First-principles data

## native oxide of Co metal (wurtzite CoO(0001) model, 5.7 bridging OH groups per nm²), reaction Ru(tmm)(CO)3 → C7H5O3Ru* + H* (by C-H scission, and then H2O leaves to the gas; Ru(tmm)(CO)3 = tricarbonyl(trimethylenemethane)ruthenium) at a full inhibitor layer of 3-hexyne (bound by hexyne + H* → C6H11*; 2.8 per nm²), 1.40 nm² surface unit cell
r2SCAN+rVV10 results
remark: an unconfirmed saddle
Bader charge of the reacting Co atom at the transition state: 1.23 e
Bader charge of the reacting O atom at the transition state: -1.22 e
Bader charge of the reacting C atom at the transition state: -0.45 e
Bader charge of the reacting H atom at the transition state: 0.45 e